When HNMe2 adsorbed on chlorinated monoclinic HfO2(-111), with 2.3 terminal Cl and 6.9 bridging Cl per nm² (coverage 0.76 × 10¹⁴ cm⁻², molecular state) is calculated with r2SCAN+rVV10, the energy cost of deforming the surface to its adsorbed geometry is 0.09 eV, the molecular deformation energy on adsorption is 0.01 eV, the interaction energy of the deformed adsorbate and surface is -0.66 eV and the ΔEc,nl on adsorption (nonlocal dispersion term) is -0.27 eV.
When ClF3 adsorbed on amorphous SiO2 with 4.1 OH per nm² (coverage 0.69 per nm², intact) is calculated with r2SCAN+rVV10 (remark: one small patch, and a learned potential made the glass; the surface is metastable, as it has a lower form), the energy cost of deforming the surface to its adsorbed geometry is 0.07 eV, the molecular deformation energy on adsorption is 0.06 eV, the interaction energy of the deformed adsorbate and surface is -0.89 eV, the ΔEc,nl on adsorption (nonlocal dispersion term) is -0.25 eV, the change in vibrational zero-point energy (ZPE) due to adsorption is 0.02 eV and the largest harmonic wavenumber of the adsorbed species is 721 cm-1.
We ran r2SCAN+rVV10 on EtI adsorbed on Si(100)-(2×1), with one Cl on each dimer atom (coverage 0.85 × 10¹⁴ cm⁻², molecular state) and found that its energy cost of deforming the surface to its adsorbed geometry is 0.00 eV, its molecular deformation energy on adsorption is 0.00 eV, its interaction energy of the deformed adsorbate and surface is -0.29 eV and its ΔEc,nl on adsorption (nonlocal dispersion term) is -0.19 eV.
We ran r2SCAN+rVV10 on TaCl5 adsorbed at the fluorinated (0001) face of α-Al2O3, 15.3 bridging F per square nanometre (coverage 0.73 × 10¹⁴ cm⁻², molecular state) and found that its energy cost of deforming the surface to its adsorbed geometry is 0.00 eV, its molecular deformation energy on adsorption is 0.09 eV, its interaction energy of the deformed adsorbate and surface is -0.47 eV, its ΔEc,nl on adsorption (nonlocal dispersion term) is -0.37 eV, its change in vibrational zero-point energy (ZPE) due to adsorption is 0.01 eV and its largest harmonic wavenumber of the adsorbed species is 428 cm-1.
When SiMe3F adsorbed on bare Ru(0001) (coverage 0.99 × 10¹⁴ cm⁻², molecular state) is calculated with r2SCAN+rVV10 (remark: at best metastable, as a reacted form is lower in r2SCAN+rVV10), the energy cost of deforming the surface to its adsorbed geometry is 0.02 eV, the molecular deformation energy on adsorption is 0.03 eV, the interaction energy of the deformed adsorbate and surface is -0.71 eV and the ΔEc,nl on adsorption (nonlocal dispersion term) is -0.41 eV.
We ran r2SCAN+rVV10 on AlEt3 adsorbed on bare TiN(111), ending in Ti (coverage 1.08 × 10¹⁴ cm⁻², molecular state) (remark: the program warned about an electronic state; the slab's magnetism is unchecked; the slab's magnetism is probably much exaggerated; at best metastable, as a reacted form is lower in r2SCAN+rVV10) and found that its energy cost of deforming the surface to its adsorbed geometry is 0.16 eV, its molecular deformation energy on adsorption is 2.77 eV, its interaction energy of the deformed adsorbate and surface is -6.09 eV and its ΔEc,nl on adsorption (nonlocal dispersion term) is -0.75 eV.
When SiMe3Cl adsorbed on fluorinated anatase TiO2(101), with 5.2 terminal F and 5.2 bridging F per nm² (coverage 0.86 × 10¹⁴ cm⁻², molecular state) is calculated with r2SCAN+rVV10, the energy cost of deforming the surface to its adsorbed geometry is 0.01 eV, the molecular deformation energy on adsorption is 0.01 eV, the interaction energy of the deformed adsorbate and surface is -0.41 eV and the ΔEc,nl on adsorption (nonlocal dispersion term) is -0.29 eV.
When O2/H/Si0.5Ge0.5(100)-(2×1) with 1 ML H, i.e. one H per surface dimer atom (coverage 0.82 × 10¹⁴ cm⁻², molecular state) is calculated with r2SCAN+rVV10 (remark: one random arrangement of the alloy; at best metastable, as a reacted form is lower in r2SCAN+rVV10; a bond of the surface opens), the energy cost of deforming the surface to its adsorbed geometry is 3.72 eV, the molecular deformation energy on adsorption is 1.91 eV, the interaction energy of the deformed adsorbate and surface is -5.83 eV, the ΔEc,nl on adsorption (nonlocal dispersion term) is -0.15 eV, the change in vibrational zero-point energy (ZPE) due to adsorption is 0.06 eV and the largest harmonic wavenumber of the adsorbed species is 781 cm-1.
We ran r2SCAN+rVV10 on NH3 adsorbed on β-Si3N4(0001) with 6.0 F and 6.0 NH per nm² (coverage 0.67 per nm², intact) and found that its energy cost of deforming the surface to its adsorbed geometry is 0.05 eV, its molecular deformation energy on adsorption is 0.00 eV, its interaction energy of the deformed adsorbate and surface is -0.49 eV, its ΔEc,nl on adsorption (nonlocal dispersion term) is -0.12 eV, its change in vibrational zero-point energy (ZPE) due to adsorption is 0.06 eV and its largest harmonic wavenumber of the adsorbed species is 3578 cm-1.
We ran r2SCAN+rVV10 on NiCp2 adsorbed on bare NiSi(010), in the setting Pnma, whose b is the shortest axis (coverage 0.89 × 10¹⁴ cm⁻², molecular state) (remark: partly dissociated, with a bond stretched by over 18%; the thin slab distorts; the surface is metastable, as it has a lower form) and found that its energy cost of deforming the surface to its adsorbed geometry is 0.25 eV, its molecular deformation energy on adsorption is 2.66 eV, its interaction energy of the deformed adsorbate and surface is -5.02 eV and its ΔEc,nl on adsorption (nonlocal dispersion term) is -0.56 eV.